Calculated properties

PtCaOF2 (Pmm2, no. 25) / r²SCAN / E_f: -2.67 eV/atom
Al5B3 (P2_1/m, no. 11), no spin / r²SCAN / E_f: -0.03 eV/atom
Mg5SiP2 (Pmmn, no. 59) / r2SCAN+rVV10 / E_f: -0.55 eV/atom
Al2Cu2Mn2Ba5As6Te2 (I-4m2, no. 119) / r²SCAN / E_f: -1.09 eV/atom
Co7K9O16 (C2, no. 5) / r2SCAN+U / E_f: -1.37 eV/atom
Mn5Mo3Zr2Hf2 (R-3m, no. 166) / r²SCAN / E_f: -0.14 eV/atom
Cr3Zr2Si5 (C2/c, no. 15), no spin / r²SCAN / E_f: -0.41 eV/atom
ReSr2O4 (I4/mmm, no. 139) / HSE06 / E_f: -2.36 eV/atom
black arsenic / r2SCAN+rVV10 / E_f: 0.00 eV/atom [lab value: As (yellow): formation enthalpy = 15 kJ/mol (298 K)]
bismuth oxide (P4_2, no. 77) / r2SCANh / E_f: -1.14 eV/atom [lab value: Bi2O3 (P21/c): formation enthalpy = -577 kJ/mol (298 K)]
Mo4Nb4Sr3K5O24 (C2, no. 5) / r²SCAN / E_f: -2.67 eV/atom
Cr5La5O14 (C2, no. 5) / r2SCAN+U / E_f: -3.10 eV/atom
Nb2NdRbO6 (P-1, no. 2), no spin / r²SCAN / E_f: -2.91 eV/atom
NiOsO4H (Pm, no. 6) / r2SCAN+U / E_f: -1.18 eV/atom
CrIn2O3 (P2_1/c, no. 14) / r2SCAN+U / E_f: -1.73 eV/atom
MnV2O4 (I41/amd) / r²SCAN / E_f: -2.48 eV/atom
Mn3Mo9C4 (P6_3/mmc, no. 194) / r²SCAN / E_f: 0.06 eV/atom
ScBe2SmS5 (Pnma, no. 62) / r2SCAN+rVV10 / E_f: -1.78 eV/atom
Y2Sr2Se5 (P-1, no. 2) / r²SCAN / E_f: -2.27 eV/atom
CuCaO2 (Cmmm, no. 65) / r2SCAN+U / E_f: -2.01 eV/atom
SnBa2GeO6 (R-3m, no. 166) / r²SCAN / E_f: -2.44 eV/atom
PdCoMgO3 (Cm, no. 8) / r2SCAN+U / E_f: -1.55 eV/atom
Cr2ScAs2 (P4/nmm, no. 129) / r2SCAN+rVV10 / E_f: -0.64 eV/atom
MoInO6 (P2, no. 3) / r2SCAN+rVV10 / E_f: -1.58 eV/atom